Computed values

| Compound | Symmetry | Theory | Remark | Result |
|---|---|---|---|---|
| Sc4GeAsS2 | P2/m | r²SCAN | - | ε1 at 633 nm 6.6; ε″(633 nm) 12 |
| Li3Y2AlS6 | C2/m, monoclinic | r²SCAN | - | theoretical Eg^dir 2.75 eV |
| C17H13Cl2NO4 | P-1 | r2SCAN+rVV10 | - | electron effective mass mn* (density of states) 9.1 m_e; conduction-band effective DOS at 300 K 6.8e+20 per cm³; E_CB2 − E_CB1 0.01 eV; mh* 16 m_e; hole DOS effective mass 11 m_e; effective density of states in the valence band at 300 K 9.2e+20 per cm³ |
| Ti4IrBi2 | I4/mcm, tetragonal | r²SCAN | With all its spins parallel, the crystal lies 4.4 meV per spin above this order in r2SCAN, which is far less than in the model. So its spins don't follow the model, and none of these values can be relied on | avg. spin mag. moment per Ti (own + induced) 0.77 Bohr magnetons |
| FrIrO3 | P63/mmc, hexagonal | r²SCAN | - | mean net atomic charge of Fr from Bader analysis 0.93 e; mean net atomic charge of Ir from Bader analysis 1.89 e; mean net atomic charge of O from Bader analysis -0.94 e |
| antiperovskite Mn3InN | Pm-3m | r²SCAN | - | unscreened Drude plasma frequency ħω_p 4.35 eV; position of the lowest plasmon resonance 14.18 eV; total solar absorptance of an opaque surface 48 %; visible light transmission (VLT) through a 10 nm film 34 %; average interband ε₂ between 800 and 2500 nm 19 |
| NaCd2InTe4 | I-42m, tetragonal | r2SCAN+rVV10 | - | average Bader volume per Na atom 10.6 Å³; average Bader volume per Cd atom 25.2 Å³; average Bader volume per In atom 24.6 Å³; average Bader volume per Te atom 50.5 Å³ |
| C13H13F3O3S | Cc, monoclinic | r2SCAN+rVV10 | - | E_f -0.39 eV per atom |
| Ce2PdGa12 | P4/nbm, tetragonal | r²SCAN | - | E_f -0.47 eV per atom |
| CaAgP3O9 | P-1 | r²SCAN | - | K/G 2.46; vl 5.34 km s⁻¹; shear-wave speed cs 2.74 km s⁻¹; average elastic wave velocity vm 3.07 km s⁻¹; ΘD 392 K; minimum lattice thermal conductivity κ_min 1.1 W/mK |
| V(SeO3)2 | P21/c | r2SCAN+U | - | effective electron mass at 2° to the a direction 1.5 m_e; conduction-band effective mass at 2° from the normal to the (001) plane 2.7 m_e; electron effective mass along [010] 3.3 m_e |
| Al3Sn(BO3)4 | R32, rhombohedral | r²SCAN | - | mh* (ab plane) 7.8 m_e; mh* along c 9.9 m_e |
| Mg4Pt2In3 | C2/m, monoclinic | r²SCAN | - | elastic stiffness constant C46 -9.9 GPa |
| ZrTiSb | I4/mmm, tetragonal | r²SCAN | - | magnitude of the spin contribution to the titanium magnetic moment in the presence of SOC 0.53 Bohr magnetons |
| AgHg2GaSe4 | I-42m, tetragonal | r2SCAN+rVV10 | - | small-sphere absorption in water over the 400–700 nm range 9.5 μm²/μm³; small-sphere absorption in water over the 700–1350 nm range 2.2 μm²/μm³ |
| YFe2B2C | I4/mmm, tetragonal | r²SCAN | - | product of resistivity and electron mean free path along the least favourable axis 67.8 ×10⁻¹⁶ Ω m² |